- TiSnPtSe<sub>6</sub> in P312: LAK calculated bandgap 0.54 eV
- Cl in Cmce: HSE06+D3 calculated bandgap 4.38 eV
- Br in Fmmm: r2SCAN0 calculated bandgap 2.70 eV
- MgZr<sub>3</sub>Ir<sub>2</sub>NiZn<sub>2</sub> in Amm2: AM05 calculated bandgap 0.00 eV
- GaSCl in R3m, constrained to the AlSCl lattice: r2SCAN+D3(BJ) calculated bandgap 3.23 eV
- H<sub>4</sub>Hg<sub>2</sub>N<sub>2</sub>BrCl in Pmm2, (001)-plane biaxial strain: +2.4%, cell clamped out of plane: HSE06 calculated bandgap 3.35 eV
- Al<sub>4</sub>NP<sub>2</sub>Sb in Pm: PBEsol calculated bandgap 0.00 eV
- InGaAl8As4Sb6 in Pm: HSE06 calculated bandgap 0.67 eV